First-principles data

Crystal	Space group	Case	Method	Electron work function [eV]
Ni2Ge (dinickel germanide)	Pnma, No. 62	(013) facet, NSP calculation	DFT (r2SCAN)	4.94
ScRu2Si2 (001) surface	I4/mmm, No. 139	-	DFT (r2SCAN)	3.09
CuSbSe (201) surface	Pnma, No. 62	-	r2SCAN+rVV10	4.57
Ti6PtSb (211) surface	Pm-3, No. 200	-	DFT (r2SCAN)	3.74